Calculated properties

a fit to the RPA's screening (on r2SCAN's bands) gives Ga₄CdSb₄Se in R3m, rhombohedral an inverse range of the screening of 1.14 Å⁻¹.
a fit to the RPA's screening (on r2SCAN's bands) predicts that VCa₃N₃ in Cmcm, orthorhombic has an inverse range of the screening of 1.32 Å⁻¹.
a fit to the RPA's screening (on r2SCAN's bands) gives schiavinatoite (NbBO₄) an inverse range of the screening of 1.50 Å⁻¹.
a fit to the RPA's screening (on r2SCAN's bands) predicts that YAlCO in R-3m has an inverse range of the screening of 1.38 Å⁻¹.
a fit to the RPA's screening (on r2SCAN's bands) gives CuInTe₂ (copper indium telluride) in I-42d, tetragonal an inverse range of the screening of 1.15 Å⁻¹.
a fit to the RPA's screening (on r2SCAN's bands) predicts that In₅AgSe₈ in P-42m, tetragonal has an inverse range of the screening of 1.17 Å⁻¹.
a fit to the RPA's screening (on r2SCAN's bands) gives hexagonal lanthanum oxysulfide in P-3m1, trigonal an inverse range of the screening of 1.36 Å⁻¹.
a fit to the RPA's screening (on r2SCAN's bands) predicts that Mg3Se2S in Cc has an inverse range of the screening of 1.16 Å⁻¹.
a fit to the RPA's screening (on r2SCAN's bands) gives monoclinic Cu₂SiS₃ in Cc, monoclinic an inverse range of the screening of 1.31 Å⁻¹.
a fit to the RPA's screening (on r2SCAN's bands) gives CdAlSbTe in R3m an inverse range of the screening of 1.12 Å⁻¹.
a fit to the RPA's screening (on r2SCAN's bands) gives SrGe₂O₅ in Pbam, orthorhombic an inverse range of the screening of 1.45 Å⁻¹.
a fit to the RPA's screening (on r2SCAN's bands) predicts that ZnCu₂SiTeSe₃ in Cm, monoclinic has an inverse range of the screening of 1.23 Å⁻¹.
a fit to the RPA's screening (on r2SCAN's bands) gives Zn₂HgSe₃ in Cc, monoclinic an inverse range of the screening of 1.19 Å⁻¹.
a fit to the RPA's screening (on r2SCAN's bands) predicts that ScLa₃Se₆ in R-3, rhombohedral has an inverse range of the screening of 1.20 Å⁻¹.
a fit to the RPA's screening (on r2SCAN's bands) predicts that RbAlF4 in P-62m has an inverse range of the screening of 1.46 Å⁻¹.
a fit to the RPA's screening (on r2SCAN's bands) gives ScY₃O₆ in R-3, rhombohedral an inverse range of the screening of 1.40 Å⁻¹.